First-principles data

1. ionizing collision of an electron with a free C2HF molecule producing C2H + F⁺ + 2e, parent molecule: fluoroacetylene: B2GP-PLYP-D3(BJ)//ωB97X-D3(BJ) (remark: this method's mean absolute error is over its lab check's limit) thermodynamic threshold energy at 0 K 22.99 eV